Calculated properties

Fe_Ti in Ti2ZrN3 [P-3m1] (1 in 8) was studied in DFT-PBE, where its density of states within about 0.4 eV of the Fermi level equals 0.402 states/eV per atom, its spin polarisation near the Fermi level equals -7.06 %, its net spin moment of the cell equals 3.559 μB and its largest spin moment on one atom equals 3.134 μB.
Within DFT-PBE, LiMg2Ga [Fm-3m] (remark: doubtful: the k-mesh, or the interpolation on it, may be too coarse) is found to have a density of states within about 0.4 eV of the Fermi level of 0.208 states/eV per atom.
Within DFT-r2SCAN, NbTiGe4 [F222] is found to have a density of states within about 0.4 eV of the Fermi level of 0.340 states/eV per atom.
Within GFN1-xTB (tight binding), C_Ge× (site 1 of 2) in Si3CGe2 [P3m1] (24-atom cell) is found to have a density of states within about 0.4 eV of the Fermi level of 0.085 states/eV per atom.
Within DFT-r2SCAN, Au2BiSn [P-6m2] is found to have a density of states within about 0.4 eV of the Fermi level of 0.402 states/eV per atom.
Within DFT-PBEsol, Co2Li [P6_3/mmc] is found to have a density of states within about 0.4 eV of the Fermi level of 1.001 states/eV per atom, a spin polarisation near the Fermi level of -54.89 % and a largest spin moment on one atom of 1.633 μB.
Within optB88-vdW, MoAs2 [C2/m] is found to have a density of states within about 0.4 eV of the Fermi level of 0.392 states/eV per atom.
Within TPSS, Co4W4B2AsP [Pm] is found to have a density of states within about 0.4 eV of the Fermi level of 0.631 states/eV per atom.